Calculated properties

[HSE12s] yttrium iodide [R-3], two-dimensional crystal, 1 layer: calculated bandgap = 4.08 eV
[HSE06] ZrAuGa, (110)-cut slab, about 13 Å thick, with In for the outermost Ga: calculated bandgap = 0.00 eV
[HSE06] Ba2SrMg(110) surface [P4/mmm], 9.2 Å film: calculated bandgap = 0.00 eV
[r2SCAN] Pt2ZnSi2(110) surface [C2/m], 16.5 Å film: calculated bandgap = 0.00 eV